First-principles data

Task: estimate the rev-vdW-DF2 result for substitutional Al at the Co site 3.0 Å below the Co/Si-terminated CoSi(100) surface (remark: this method missed its lab check on pure metals).
Answer: energy of segregation from the corresponding site 4.3 Å deep to this site (negative if favorable) -0.42 eV

Task: estimate the HSE06 on r²SCAN geometries (VASP) result for N on C's site at the intrinsic stacking fault on (111) in SiC in F-43m (charge +1) (remark: not checked against measurements; uncertain by about 0.01 eV from the potential step across the fault).
Answer: dopant segregation energy at the site closest to the fault plane, taken from the side of the polar fault with the lower dopant energy, negative values meaning segregation is favored 0.177 eV and minimum segregation energy over sites near the planar fault, for the side of the polar fault on which the defect has the lower energy, negative if bound to the fault -0.002 eV

Q: What does r²SCAN (VASP) give for Sb_Si at the (0001) I3 (T2) stacking fault in Si (silicon) in P6₃/mmc (defect charge of +1) (remark: not checked against measurements)?
A: The E_seg at the site nearest the fault plane, negative for binding is -0.007 eV.

Task: estimate the PBEsol on r²SCAN geometries result for Fe on Pt's site at the top of the slip by 1/6[11-2] on (111) in Pt in Fm-3m (remark: not checked against measurements).
Answer: E_seg at the site nearest the fault plane, negative for binding 0.031 eV and minimum segregation energy among sites near the fault, negative if attractive -0.027 eV

Task: estimate the r²SCAN (VASP) result for P-site Si at the (111) ISF in GaP (gallium phosphide) in F4̄3m (defect charge of -1) (remark: not checked against measurements; uncertain by about 0.005 eV from the potential step across the fault).
Answer: dopant segregation energy at the site closest to the fault plane, taken from the side of the polar fault with the lower dopant energy, negative values meaning segregation is favored 0.005 eV and minimum segregation energy over sites near the planar fault, for the side of the polar fault on which the defect has the lower energy, negative if bound to the fault -0.002 eV

Q: What does HSE06 on r²SCAN geometries give for Cu interstitial at the (0001) I2 stacking fault in GaN (gallium nitride) in P6₃mc (defect charge of +1) (remark: not checked against measurements)?
A: The minimum segregation energy over sites in the planar fault, for the side of the polar fault on which the defect has the lower energy, negative if bound to the fault is -0.098 eV.

Task: estimate the r2SCAN meta-GGA result for Mg on Ti's site at the I2 stacking fault on (0001) in Ti in P63/mmc (remark: not checked against measurements; this method probably overstates the magnetism).
Answer: E_seg at the site nearest the fault plane, negative for binding -0.208 eV

Task: estimate the HSE06 on r²SCAN geometries (VASP) result for Se on As's site at the coherent twin boundary on (111) in GaAs in F-43m (a rotation twin, charge +1) (remark: not checked against measurements; uncertain by about 0.005 eV from the potential step across the fault).
Answer: dopant segregation energy at the site closest to the fault plane, taken from the side of the polar fault with the lower dopant energy, negative values meaning segregation is favored -0.022 eV

Task: estimate the rev-vdW-DF2 result for the ZrSi₂(021) slab with one P atom substituted at the Zr site 1.1 Å below its Si-terminated surface (axes c < a < b, P relaxes off the site) (remark: this method missed its lab check on pure metals; a whole plane shifted sideways, so it may depend on the slab's size; metastable, as a structure with a displaced host atom lies lower; reference state: metastable, as a structure with a displaced host atom lies lower).
Answer: energy of segregation from the corresponding site 4.6 Å deep to this site (negative if favorable) -0.87 eV

Q: What does r²SCAN (VASP) give for Te on Ru's site at the intrinsic stacking fault on (111) in Ru in Fm-3m (remark: not checked against measurements; the reference site may not be converged)?
A: The E_seg at the site nearest the fault plane, negative for binding is 0.852 eV and the minimum segregation energy among sites near the fault, negative if attractive is -0.026 eV.

Q: What does PBEsol on r²SCAN geometries give for Br on Te's site at the coherent twin boundary on (111) in CdTe in F-43m (a rotation twin, charge +1) (remark: not checked against measurements)?
A: The dopant segregation energy at the site closest to the fault plane, taken from the side of the polar fault with the lower dopant energy, negative values meaning segregation is favored is -0.012 eV.

Task: estimate the RPBE on r²SCAN geometries result for the tantalum vacancy at the unstable stacking fault (USF) on (110) for a slip vector of 1/2[11̄1] in Ta (tantalum) in Im3̄m (remark: not checked against measurements).
Answer: E_seg at the site nearest the fault plane, negative for binding -0.566 eV

Q: What does r2SCAN meta-GGA give for the He interstitial at the (112̄0) prismatic stacking fault in AlN (aluminum nitride) in P6₃mc (displacement vector 1/2[11̄01], charge state 0) (remark: not checked against measurements)?
A: The segregation energy for the most stable site in the planar fault, with negative values meaning binding is -1.083 eV.

Task: estimate the r2SCAN meta-GGA result for Ta substituting for Mo at the unstable stacking fault for 1/2[111̄] slip on (112) in Mo (molybdenum) in Im3̄m (remark: not checked against measurements).
Answer: E_seg at the site nearest the fault plane, negative for binding 0.090 eV and minimum segregation energy among sites near the fault, negative if attractive 0.050 eV

Task: estimate the rev-vdW-DF2 result for the TaSi₂(101̄2) slab with one Sn atom substituted at the Ta site 3.3 Å below its Si-terminated surface (remark: this method missed its lab check on pure metals; metastable, as a structure with a displaced host atom lies lower; reference state: metastable, as a structure with a displaced host atom lies lower).
Answer: energy of segregation from the corresponding site 4.2 Å deep to this site (negative if favorable) -0.57 eV

Q: What does rev-vdW-DF2 give for tantalum substituting for a single silicon atom 0.6 Å beneath the nickel-terminated (100) surface of delta-Ni₂Si (unit cell with b < a < c) (remark: this method missed its lab check on pure metals; reference state: metastable, as a structure with a displaced host atom lies lower)?
A: The energy of segregation from the corresponding site 3.5 Å deep to this site (negative if favorable) is 0.08 eV.

Task: estimate the r2SCAN meta-GGA result for V substituting for Ru at the (112) antiphase boundary in RuAl (ruthenium aluminide) in Pm3̄m (R = 1/2[111̄], after in-plane sliding away from the ideal structure) (remark: not checked against measurements; the guest's magnetic state differs between sites).
Answer: E_seg at the site nearest the fault plane, negative for binding -1.250 eV

Q: What does RPBE on r²SCAN geometries give for substitutional W on the Cu site at the (111) extrinsic stacking fault in Cu (copper) in Fm3̄m (remark: not checked against measurements)?
A: The E_seg at the site nearest the fault plane, negative for binding is 0.003 eV and the minimum segregation energy among sites near the fault, negative if attractive is -0.005 eV.

Task: estimate the r2SCAN meta-GGA result for Ru on Au's site at the top of the slip by 1/6[11-2] on (111) in Au in Fm-3m (remark: not checked against measurements).
Answer: E_seg at the site nearest the fault plane, negative for binding 0.107 eV, minimum segregation energy among sites near the fault, negative if attractive 0.010 eV and change in fault energy per 1% of sites, estimated for a dilute random solid solution 5.3 mJ/m²

Q: What does RPBE on r²SCAN geometries give for Pd substituting for Ni at the (110) antiphase boundary in NiAl (nickel monoaluminide) in Pm3̄m (R = 1/2[11̄1], after in-plane sliding away from the ideal structure) (remark: not checked against measurements)?
A: The E_seg at the site nearest the fault plane, negative for binding is -0.159 eV.

Q: What does RPBE on rescaled rev-vdW-DF2 geometries give for the ScSi(010) slab with one Zn atom substituted at the Si site 2.1 Å below its Sc-terminated surface (axes c < a < b) (remark: the same calculation in rev-vdW-DF2 missed its lab check on pure metals; run without spin, though it may be magnetic; reference state: run without spin, though it may be magnetic)?
A: The energy of segregation from the corresponding site 5.4 Å deep to this site (negative if favorable) is -0.14 eV.

Q: What does r²SCAN+rVV10 on rescaled rev-vdW-DF2 geometries give for W in place of one Si atom 1.5 Å below the Si-terminated IrSi(011) surface (axes b < a < c) (remark: the same calculation in rev-vdW-DF2 missed its lab check on pure metals; a whole plane shifted sideways, so it may depend on the slab's size; reference state: a whole plane shifted sideways, so it may depend on the slab's size)?
A: The energy of segregation from the corresponding site 4.5 Å deep to this site (negative if favorable) is -0.01 eV.

Q: What does PBEsol on r²SCAN geometries give for Ag-site Mn at the (111) ISF in Ag (silver) in Fm3̄m (remark: not checked against measurements)?
A: The E_seg at the site nearest the fault plane, negative for binding is 0.009 eV.

Q: What does r2SCAN meta-GGA give for F_O at the PSF on the (112̄0) plane in ZnO (zinc oxide) in P6₃mc (displacement vector 1/2[11̄01], charge state +1) (remark: not checked against measurements)?
A: The E_seg at the site nearest the fault plane, negative for binding is -0.321 eV.

Q: What does HSE06 on r²SCAN geometries give for Y on In's site at the coherent twin boundary on (111) in InAs in F-43m (a rotation twin, charge 0) (remark: not checked against measurements)?
A: The E_seg at the site nearest the fault plane, negative for binding is -0.052 eV.

Task: estimate the RPBE on rescaled rev-vdW-DF2 geometries result for Pt in place of one Al atom 2.1 Å below the Al/Co-terminated CoAl(110) surface (remark: the same calculation in rev-vdW-DF2 missed its lab check on pure metals; reference state: run without spin, though it may be magnetic).
Answer: energy of segregation from the corresponding site 4.1 Å deep to this site (negative if favorable) -0.18 eV

Task: estimate the rev-vdW-DF2 result for the PtSi(011) slab with one Sb atom substituted at the Pt site 1.0 Å below its Si-terminated surface (b < a < c setting, Sb relaxes off-site) (remark: this method missed its lab check on pure metals; reference state: metastable, as a structure with a displaced host atom lies lower).
Answer: energy of segregation from the corresponding site 4.0 Å deep to this site (negative if favorable) -2.95 eV

Task: estimate the r2SCAN meta-GGA result for Mg on Zn's site at the intrinsic stacking fault on (111) in ZnSe in F-43m (charge 0) (remark: not checked against measurements).
Answer: E_seg at the site nearest the fault plane, negative for binding -0.025 eV and change in fault energy per 1% of sites, estimated for a dilute random solid solution -0.5 mJ/m²

Q: What does r2SCAN meta-GGA give for substitutional Se on the Si site at a stacking fault on the (110) plane in WSi₂ (tungsten disilicide) in I4/mmm (displacement vector 1/4[11̄1]) (remark: not checked against measurements)?
A: The E_seg at the site nearest the fault plane, negative for binding is 0.455 eV and the minimum segregation energy among sites near the fault, negative if attractive is 0.056 eV.

Task: estimate the HSE06 on r²SCAN geometries result for O on P's site at the antiphase boundary on (110) in InP in F-43m (after sliding sideways from the ideal structure, charge +1) (remark: not checked against measurements; the reference site may not be converged).
Answer: E_seg at the site nearest the fault plane, negative for binding 0.059 eV and minimum segregation energy among sites near the fault, negative if attractive -0.290 eV

Task: estimate the HSE06 on r²SCAN geometries (VASP) result for substitutional Sn on the Ge site at the (111) extrinsic stacking fault in Ge (germanium) in Fd3̄m (defect charge of 0) (remark: not checked against measurements).
Answer: E_seg at the site nearest the fault plane, negative for binding -0.011 eV and minimum segregation energy among sites near the fault, negative if attractive -0.029 eV

Task: estimate the RPBE on r²SCAN geometries result for Hf replacing Ti at the metal-centered coherent twin boundary (cations on the twin plane), (111), in TiN (titanium nitride) in Fm3̄m (remark: not checked against measurements).
Answer: E_seg at the site nearest the fault plane, negative for binding -0.212 eV